Calculated properties

| Compound | Space group | Case | Functional | Remark | Surface energy γ [J/m2] |
|---|---|---|---|---|---|
| rhombohedral Zn₂SeTe | R3m, #160 | (112̄0) facet, film 8.3 angstroms in thickness | PW91 | doubtful: it includes the strain energy of another functional's geometry | 0.2 |